Calculated properties

Formula & Symmetry & Functional & G [GPa] & E [GPa] & Transverse contraction ratio & Calculated density [g/cm^3] & K [GPa] & Universal elastic anisotropy (A$_{U}$) \\
\hline
DyMnGa & P-62m & r²SCAN & 53.0 & 129 & 0.21 & 7.81 & 75.0 & 0.41 \\
Sn2Si2O7 & P-1 & r²SCAN & 53.5 & 137 & 0.28 & 4.88 & 100 & 0.79 \\
monoclinic AgTa$_{4}$S$_{8}$ (silver tantalum sulfide) & Pm & r2SCAN+rVV10 & 33.9 & 86.2 & 0.27 & 7.11 & 53.3 & 5.1 \\
antiperovskite Fe$_{3}$SnN & Pm$\bar{3}$m & r²SCAN & 80.3 & 203 & 0.27 & 8.32 & 144 & 0.31 \\
orthorhombic La$_{2}$GaSbO$_{7}$ & Imma & r²SCAN & 79.9 & 208 & 0.30 & 6.59 & 172 & 0.05 \\
Y6In2ON & Fm-3m & r²SCAN & 62.7 & 152 & 0.22 & 5.99 & 89.2 & 0.00 \\
hexagonal LuAl$_{3}$C$_{3}$ (lutetium aluminum carbide) & P6$_{3}$/mmc & r²SCAN & 152 & 353 & 0.16 & 5.73 & 172 & 0.03 \\
monoclinic Ca$_{4}$PdN (calcium palladium nitride) & C2/c & r²SCAN & 21.1 & 54.1 & 0.28 & 3.07 & 41.0 & 0.54 \\
monoclinic Cu$_{2}$HfS$_{3}$ (copper hafnium sulfide) & C2/m & r²SCAN & 23.3 & 61.1 & 0.31 & 5.98 & 45.2 & 2.5 \\
orthorhombic LaPtGaSi (lanthanum platinum gallium silicide) & Cmcm & r²SCAN & 56.6 & 145 & 0.28 & 8.73 & 109 & 0.13 \\
monoclinic Si(SeO$_{3}$)$_{2}$ & P2$_{1}$/c & r²SCAN & 36.5 & 89.9 & 0.23 & 3.96 & 50.5 & 3.5 \\
Ag2GaBS4 & I-4 & r²SCAN & 21.6 & 59.4 & 0.38 & 4.69 & 80.2 & 0.44 \\
orthorhombic NaRhGeO$_{4}$ & Imma & r²SCAN & 64.2 & 169 & 0.32 & 5.53 & 155 & 1.0 \\
cubic Hg$_{3}$ZnS$_{4}$ (mercury zinc sulfide) & P$\bar{4}$3m & r2SCAN+rVV10 & 16.8 & 46.6 & 0.38 & 6.92 & 66.3 & 1.1 \\
tetragonal BaRuRhGe$_{2}$ (barium ruthenium rhodium germanide) & I$\bar{4}$m2 & r²SCAN & 48.5 & 118 & 0.22 & 7.64 & 61.8 & 0.98 \\
tetragonal Ca-Zr-Rh compound CaZrRh$_{2}$ & P4/mmm & r²SCAN & 42.0 & 112 & 0.33 & 7.42 & 106 & 0.30 \\